At the r²SCAN level, ordered CuW₀.₇₅Mo₀.₂₅O₄ (space group No. 1) shows an E(VB) − E(VB−1) in the spin channel of the valence-band maximum of 0.01 eV.